According to r2SCAN+rVV10, a freestanding HfO2 membrane with (111) faces and 5 cation layers, derived from the cubic Fm-3m polymorph (at -1.5% biaxial strain, bare, held to its symmetry) (remark: not checked against measurements) has a bulk stress σxx at the same strain (x along the 7.02 Å in-plane cell edge, tension positive) of -5.31 GPa, a σyy of the identically strained bulk (in-plane y ⊥ 7.02 Å lattice vector, tensile > 0) of -5.34 GPa and a bulk shear stress magnitude τ at the same strain (in-plane, along the 7.02 Å cell edge) of 0.02 GPa.